First-principles data

A C atom (in C6H17N3Zr; bonded to 2 H, N and Zr) of the adsorbed product of the step O-Zr(NMe2)3* + O → O-Zr(NMe2)2(NMeCH2)* + OH (earlier: Zr(NMe2)4 binds at O-H and loses NMe2 as HNMe2) on α-cristobalite SiO2(101) slab with single (Q3) silanols at a coverage of 4.9 nm⁻² (adsorbed at an areal density of 0.61/nm²) was studied in PBEsol ΔSCF on r2SCAN+rVV10 geometries (remark: its lab check passed, but had no case like this; the product may have lower forms; less sure, as electrons probably drifted into a level that the hole pulls down), where its core-level C 1s binding energy (from the vacuum level of the adsorbate-free surface, calibrated to one measured line) equals 289.70 eV.

Within PBEsol ΔSCF on r2SCAN+rVV10 geometries, a C atom (bonded to N and 3 C; C-N 1.44 Å, C-C 1.53 to 1.54 Å) of intact adsorbed Mo(NtBu)2(NMe2)2 on amorphous Al2O3 with 7.2 OH per nm² (coverage 0.45 per nm²) (remark: its lab check passed, but had no case like this; one small patch, and a learned potential made the glass; the surface is metastable, as it has a lower form; at best metastable, as a reacted form is lower; a bond of the surface opens) is found to have a core-level C 1s binding energy (from the vacuum level of the adsorbate-free surface, calibrated to one measured line) of 291.82 eV.